DFT results

Compound & Symmetry & Method & Result \\
\hline
C7H9ClN4O4S & P-1 & r²SCAN+rVV10 & mean Bader atomic volume of carbon 9.7 Å³; mean Bader atomic volume of hydrogen 4.3 Å³; mean Bader atomic volume of oxygen 16.2 Å³; mean Bader atomic volume of nitrogen 13.3 Å³; mean Bader atomic volume of sulfur 30.8 Å³; mean Bader atomic volume of chlorine 5.2 Å³ \\
LuBiO₄ (lutetium bismuth oxide) & C2/c & r²SCAN & mean Bader atomic volume of lutetium 11.5 Å³; mean Bader atomic volume of bismuth 13.1 Å³; mean Bader atomic volume of oxygen 12.9 Å³ \\
Co-Ni-Ga compound Co₃NiGa₄ & P4/mmm & r²SCAN & mean Bader atomic volume of cobalt 12.0 Å³; mean Bader atomic volume of nickel 12.0 Å³; mean Bader atomic volume of gallium 11.6 Å³ \\
BaSr₄Te₅ (barium strontium telluride) & I4/mmm & r²SCAN+rVV10 & mean Bader atomic volume of barium 27.9 Å³; mean Bader atomic volume of strontium 21.1 Å³; mean Bader atomic volume of tellurium 54.3 Å³ \\